DFT-LDA run on Be-alloyed rock-salt MgO containing 1 Be in place of Mg per 16 formula units, (111) film clamped to the lattice of VN, space group Cm, pseudocubic axes a ≤ b ≤ c (remark: the same calculation in r2SCAN+rVV10 missed its lab check; r2SCAN+rVV10 missed a lab check of how strain shifts anatase's soft mode) finished: soft-mode share of the ionic permittivity along a = 0.14, soft-mode share of the ionic permittivity along b = 0.14
GGA-PBEsol run on AlSb [F-43m], P on Al's site, charge +1, 1 unpaired electron (remark: its small supercell probably lowers the symmetry; from a small supercell, whose images affect the defect strongly) finished: on-site force constant of P (softest direction) = 7.1 eV/Å², on-site force constant of P (intermediate direction) = 7.2 eV/Å², on-site force constant of P (stiffest direction) = 7.3 eV/Å²
rev-vdW-DF2 run on the reaction RuCl2(CO)3* + AlH2* → RuCl(CO)3* + AlH2Cl* on Al/Ru-terminated RuAl(110) finished: Ru-Cl distance in the transition state (breaking bond) = 3.08 Å, Cl-Al distance in the transition state (forming bond) = 3.22 Å, magnitude of the transition state's imaginary frequency (rigid slab) = 59 cm-1, net Bader charge on the adsorbate in the transition state = -1.55 e, zero-point correction to the forward barrier = -0.02 eV
r2SCAN ΔSCF on r2SCAN+rVV10 geometries run on clean TiN(100), N atom (bonded to 2 C and Zr, and to Ti of the surface; N-C 1.46 to 1.47 Å, N-Zr 2.33 Å, N-surface Ti 2.26 Å; one of 2 alike) of intact adsorbed ZrCp(NMe2)3, adsorbed at a surface density of 0.86 × 10¹⁴ per cm² (remark: not checked against measurements; the hole is probably overscreened in this small cell) finished: core-level N 1s binding-energy shift (relative to N bonded to 2 C and Zr in gaseous ZrCp(NMe2)3, a mean over 3 such atoms, after adding the adsorbate-free surface's work function) = -1.06 eV, final-state (screening) part of the N 1s shift (relative to N bonded to 2 C and Zr in gaseous ZrCp(NMe2)3, a mean over 3 such atoms, after adding the adsorbate-free surface's work function) = -1.89 eV
r2SCAN+rVV10 run on Mo(110) with no preadsorbed species, loss peak (mostly the antisymmetric C-H stretch of CH3 bonded to Si) in the infrared difference spectrum (after less before, reacting groups only, field normal to the surface, 20 cm-1 line width) of the step F* + SiMe3* → SiMe3F (earlier: SiMe3F dissociates at its bond to F), slab model with a cell area of 1.1 nm² (remark: such values missed their lab check in r2SCAN+rVV10; the product may have lower forms) finished: harmonic wavenumber = 3084 cm-1
HSE run on oxygen-vacancy–nitrogen complex near the interface of an amorphous HfO₂ film on amorphous SiO₂, 1.2 Å into the a-HfO₂ from interface 1 (remark: one site in one model; this method missed its lab check) finished: isotropic N-14 hyperfine coupling of the atom with the most spin (charge state 0) = 20.2 MHz
harmonic transition-state theory on optB88-vdW//rev-vdW-DF2 run on AlH(CH₃)₂* → AlH(CH₃)* + CH₃* over CoAl(110) terminated by Al and Co, CH₃ precoverage 6.6 nm⁻², periodic surface cell of 0.91 square nanometres (remark: the same calculation in rev-vdW-DF2 missed its lab check on clean surfaces' barriers; the layer rearranges into a higher form than its reference, and a lower one may exist; the saddle has no imaginary mode on a rigid slab) finished: log10 of the forward rate constant in s⁻¹ (200 °C) = -1.0, log10 of the forward rate constant in s⁻¹ (300 °C) = 1.2, log10 of the forward rate constant in s⁻¹ (400 °C) = 2.9, log10 of the backward rate constant in s⁻¹ (300 °C, per site at unit coverages) = 4.0
r2SCAN+rVV10//rev-vdW-DF2 run on the reaction AlH3(N(CH3)3)* → AlH2(N(CH3)3)* + H* on Al/Ir-terminated IrAl(110) precovered with 6.8 Cl per nm², 1.02 nm² cell (remark: the same calculation in rev-vdW-DF2 missed its lab check on clean surfaces' barriers; the saddle has no imaginary mode on a rigid slab; any barrier to entering the layer is left out) finished: energy of the transition state relative to the gas-phase reactant = -3.61 eV
RPBE run on RhSi [P2₁3, no. 198], B20 structure, (001)[100] slip system sheared, remaining stresses relaxed (remark: not checked against measurements) finished: engineering shear strain at the peak stress = 15.8 %
r2SCAN on HSE06 geometries run on alpha-quartz GeO2 [P3121], Al on Ge's site next to Hf on Ge's site, charge 0, spin 1/2, about C1 symmetry, nucleus: Ge with 4 O at 1.73 to 1.75 Å, 3.62 Å from the atom with the most spin (remark: HSE06, which gave the structure, may spread the hole too far; the isotropic part lacks core polarization) finished: isotropic ⁷³Ge hyperfine coupling a = 8.94 MHz, axial ⁷³Ge hyperfine coupling b (A∥ = a + 2b) = -0.07 MHz
RPBE ΔSCF on r2SCAN+rVV10 geometries run on W(110) with one threefold-site O atom per two top-layer W atoms (2×1 periodicity), C atom (in CH3; bonded to 3 H, and to 3 W of the surface) of the adsorbed product of the step InMe3 → InMe2* + Me*, adsorbed at a surface density of 0.88 × 10¹⁴ per cm² (remark: not checked against measurements; the product may have lower forms) finished: core-level C 1s binding-energy shift (relative to C bonded to 3 H and In in gaseous InMe3, after adding the adsorbate-free surface's work function) = -0.43 eV
r2SCAN+rVV10 run on fluorinated monoclinic ZrO2(-111), with 18.0 F per nm², band of the Zr-F stretch of F bonded to two Zr (mixed with the antisymmetric Zr-F stretch of F bonded to three Zr; the higher in wavenumber of 2 such; 8 modes per cell), slab model with a cell area of 1.3 nm² (remark: less sure, as it couples to atoms that were held) finished: share of the named motion in the band = 73 %
r2SCAN+rVV10 run on hexafluorobutadiene adsorbed on bare GaAs(110), 0.74 intact molecules per nm² finished: shortest bond from adsorbate C to surface Ga = 2.05 Å, shortest bond from adsorbate C to surface As = 2.00 Å, largest change in C-C bond length on adsorption = 0.178 Å, largest change in C-F bond length on adsorption = 0.083 Å
HSE run on diamond cubic Si [Fd3̄m, no. 227], Zn–Na defect pair (Zn(Si)–Naᵢ), charge 0, spin 1/2, about Cs symmetry, nucleus: Si with 3 Si at 2.33 to 2.41 Å, 1 Zn at 2.71 Å and 1 Na at 2.77 Å, with the most spin (remark: probably depends on the cell's size; the isotropic part lacks core polarization) finished: isotropic ²⁹Si hyperfine coupling a = -106 MHz, axial ²⁹Si hyperfine coupling b (A∥ = a + 2b) = -40.1 MHz
RPBE run on P diffusing along the Ir(111)/TiN(111) CSL interface (N termination), 16:13 surface unit cells, twist angle 13.9°, in-plane strain in TiN of 0.8% and 0.8% (remark: the same calculation in r2SCAN missed its lab check; an idealized interface) finished: energy of the substitutional P above the most stable state of P there = 0.00 eV, energy of the pair of substitutional P and a vacancy on Ir sites above the most stable state of P there = 0.38 eV, energy of the P interstitial or interstitialcy above the most stable state of P there = 0.07 eV
optB88-vdW//rev-vdW-DF2 run on CH₃CHI adsorbed on the (111) surface of Rh precovered with 2.5 Me-amd per nm², 1.57 nm² cell, Me-amd: N,N'-dimethylacetamidinate (remark: the same calculation in rev-vdW-DF2 missed its lab check on clean surfaces) finished: formation energy (against CH4(g), HI(g) and H2(g)) = 1.22 eV